Calculated properties

Y2CS in P63/mmc, (11-20) surface, 3.7 Å film; LDA; EA 2.55 eV
CoVO$_4$(1 1 0) surface in Cmcm, 13.5 Å film; HISS (remark: doubtful); EA 3.65 eV
NaBaHgBi(1 1 0) surface in F$\bar{4}$3m, 11.3 Å film; r2SCAN; EA 2.34 eV
Ga$_3$Al$_2$N$_2$As$_3$(11$\bar{2}$0) surface in R3m, 7.3 Å film; HSE06; EA 3.64 eV